HSE gives the (100) surface of Bi6MgNb3O18 in P1 (ending in O over O, Bi and MgO2, from the bulk band edges) an ionization potential of 6.83 eV. HSE gives the Co2Sn3Te3 (01-12) surface in R-3, rhombohedral (top layer a half layer of Sn, then 2 Te, from the bulk band edges) an ionization potential of 4.95 eV. r²SCAN predicts that the α-bismuth oxide (10-1) surface (top layer Bi (out of BiO), then O (out of BiO) and Bi, from the bulk band edges) has an ionization potential of 4.95 eV. HSE predicts that the zinc orthovanadate (010) surface in Cmce, orthorhombic (top layer a half layer of ZnO2, then VO2, from the bulk band edges) has an ionization potential of 8.57 eV. HSE gives the (10-1) surface of CaCo3(P2O7)2 in P21/c (ending in half a plane of O over Co, O (out of PO), O, P (out of PO), half a plane of O and O, from the bulk band edges) an ionization potential of 7.67 eV. HSE predicts that the Cd2OS (30-1) surface in Cm, monoclinic (top layer Cd, then CdO2S2, from the bulk band edges) has an ionization potential of 6.26 eV. r²SCAN gives the La5Si3N9 (001) surface in Cmce, orthorhombic (top layer a half layer of La2N4, then Si, from the bulk band edges) an ionization potential of 4.12 eV. r²SCAN+U gives the (112) surface of CuNiCr2O8 in C2/m (ending in O over 2 O, from the bulk band edges) an ionization potential of 7.25 eV. r²SCAN predicts that the (0001) surface of Rb2PbCr2O8 in R-3m (ending in Rb over 3 O, from the bulk band edges) has an ionization potential of 4.57 eV. HSE gives the (010) surface of Mg3Te2Se in Cc (ending in Mg over Te, from the bulk band edges) an ionization potential of 6.44 eV. r²SCAN predicts that the CuPt2S4 (10-1) surface in P2/m, monoclinic (top layer Cu, then 2 S, from the bulk band edges) has an ionization potential of 5.51 eV. r²SCAN predicts that the (01-1) surface of Sr2Sc2(B2O5)(BO3)2 in P-1 (ending in Sr over O, from the bulk band edges) has an ionization potential of 5.53 eV. HSE predicts that the ordered In0.25Al0.75N (001) surface in Cm, monoclinic (top layer Al, then N and N, from the bulk band edges) has an ionization potential of 5.94 eV. HSE gives the BaNb4O11 (10-12) surface in P6_322, hexagonal (top layer O, then O and 2 Nb, from the bulk band edges) an ionization potential of 7.44 eV. r²SCAN+rVV10 predicts that the (001) surface of LaY3Se6 in P21/m (ending in half a plane of Y over Se, from the bulk band edges) has an ionization potential of 4.83 eV. Experiment gives SiO2 (amorphous) an ionisation energy of 9.4 eV. HSE predicts that the beta-cristobalite silica (111) surface in Fd-3m, cubic (top layer a half layer of O, then Si, from the bulk band edges) has an ionization potential of 11.39 eV. HSE predicts that the MnTiS4 (001) surface in P2/m, monoclinic (top layer 2 S, then MnTi, from the bulk band edges) has an ionization potential of 6.09 eV. HSE gives the (11-20) surface of HfV2MoO6 in R3 (ending in O over O, O and HfV2Mo, from the bulk band edges) an ionization potential of 5.05 eV. r²SCAN+U gives the orthorhombic ferric molybdate (100) surface (top layer O, then O and MoO, from the bulk band edges) an ionization potential of 8.61 eV. HSE predicts that the half-Heusler ScPtSb (311) surface (top layer a half layer of Sc, then Pt, from the bulk band edges) has an ionization potential of 3.69 eV. r²SCAN+rVV10 predicts that the ordered ZnSnAs1.5P0.5 (110) surface in C2, monoclinic (top layer a half layer of As, then Zn, from the bulk band edges) has an ionization potential of 4.76 eV. HSE gives the kesterite Cu2BeSnSe4 (102) surface (top layer Se, then Cu2BeSnSe, from the bulk band edges) an ionization potential of 5.86 eV. r²SCAN gives a (100) slab of C5A3 (pentacalcium trialuminate) (top layer CaAl2O4, then 2 O, from the bulk band edges) an ionization potential of 6.90 eV. r²SCAN gives the Ba4RhO6 (10-11) surface in R-3c, rhombohedral (top layer a half layer of Rh, then 2 O, from the bulk band edges) an ionization potential of 3.71 eV.